Computed values

r²SCAN with semicore states predicts that a Zn atom (bonded to 4 O at 1.90 to 2.01 Å) in amorphous indium-zinc oxide (1:2 In:Zn) (defect-free, quenched sample 3) (remark: such values missed their lab check; a learned potential made the glass) has a quadrupole coupling C_Q of ⁶⁷Zn of -17.1 MHz.
LAK on r²SCAN geometries predicts that a Zn atom (bonded to 5 O; 3.20 Å from the defect) at interstitial H (charge -1; as H on metal; nearest metals Zn at 1.7 Å, Ga at 1.9 Å, Ga at 2.8 Å, In at 2.8 Å and Zn at 2.9 Å) in amorphous In-Ga-Zn-O (In:Ga:Zn = 1:3:6) (remark: such values missed their lab check; a learned potential made the glass; usually not the lowest form at this charge) has a quadrupole coupling C_Q of ⁶⁷Zn of -11.8 MHz.
r2SCAN meta-GGA gives a Zn atom (bonded to 4 O; 2.76 Å from the defect) at an O vacancy holding one H (charge -1; as H on metal; the missing O was bonded to 2 In and 2 Zn; nearest metals Zn at 1.9 Å, In at 1.9 Å, Zn at 2.1 Å, In at 2.4 Å and Zn at 2.7 Å) in amorphous In-Zn oxide (In:Zn = 1:3) (remark: such values missed their lab check; a learned potential made the glass; it may ionize in a larger cell; metals trap two of the electrons, and in HSE06 such forms are almost never as stable as charge +1) a quadrupole coupling C_Q of ⁶⁷Zn of 7.2 MHz and a field-gradient asymmetry η of 0.25.
r2SCAN meta-GGA predicts that a Zn atom (bonded to 5 O; 3.57 Å from the defect) at interstitial H (charge -1; as H on metal; nearest metals Zn at 1.8 Å, Zn at 1.8 Å, Zn at 2.5 Å, Zn at 2.7 Å and In at 3.0 Å) in amorphous In-Ga-Zn-O (In:Ga:Zn = 1:1:2) (remark: such values missed their lab check; a learned potential made the glass; usually not the lowest form at this charge) has a quadrupole coupling C_Q of ⁶⁷Zn of -22.3 MHz and a field-gradient asymmetry η of 0.61.
HSE06 on r²SCAN geometries predicts that a Zn atom (bonded to 4 O; 3.05 Å from the defect) at an O vacancy holding two H (charge +2; as one H on metal and a hydroxyl; the missing O was bonded to 1 Ga and 3 Zn; nearest metals Ga at 1.7 Å, Zn at 2.1 Å, Zn at 2.1 Å, Zn at 2.3 Å and Zn at 3.4 Å) in amorphous gallium-zinc oxide (1:5 Ga:Zn) (remark: such values missed their lab check; a learned potential made the glass) has a quadrupole coupling C_Q of ⁶⁷Zn of 25.3 MHz.
HSE06 on r²SCAN geometries gives a Zn atom (with a share of the trapped electrons; neighbours O at 2.02, 2.08 and 2.10 Å; nearest metal Zn at 2.43 Å; 1.63 Å from the defect) at an O vacancy (charge 0; the missing O was bonded to 1 In, 1 Ga and 2 Zn; nearest metals Zn at 1.6 Å, Zn at 1.6 Å, In at 2.0 Å, Ga at 2.3 Å and Zn at 3.3 Å) in amorphous In-Ga-Zn-O (In:Ga:Zn = 2:1:3) (remark: such values missed their lab check; a learned potential made the glass) a quadrupole coupling C_Q of ⁶⁷Zn of 21.9 MHz and a field-gradient asymmetry η of 0.09.
HSE06 on r²SCAN geometries predicts that a Zn atom (bonded to 5 O and 1 H; to 5 O without the defect; 1.96 Å from the defect) at interstitial H (charge -1; as H on metal; nearest metals Zn at 1.7 Å, Zn at 2.0 Å, In at 2.4 Å, In at 2.8 Å and Ga at 3.6 Å) in amorphous In-Ga-Zn oxide (In:Ga:Zn = 2:3:1) (remark: such values missed their lab check; a learned potential made the glass; usually not the lowest form at this charge; includes a lasting rearrangement of the glass) has a quadrupole coupling C_Q of ⁶⁷Zn of 17.7 MHz.
LAK on r²SCAN geometries gives a Zn atom (with a share of the trapped electrons; neighbours O at 2.02, 2.06 and 2.10 Å; nearest metal Ga at 2.44 Å; 3.83 Å from the defect) at interstitial H (charge -1; as a hydroxyl; nearest metals Ga at 2.3 Å, Ga at 2.5 Å, Ga at 2.5 Å, Zn at 3.0 Å and Zn at 3.5 Å) in amorphous Ga-Zn oxide (Ga:Zn = 1:2) (remark: such values missed their lab check; a learned potential made the glass; metals trap two of the electrons, and in HSE06 such forms are almost never as stable as charge +1) a quadrupole coupling C_Q of ⁶⁷Zn of 30.0 MHz and a field-gradient asymmetry η of 0.40.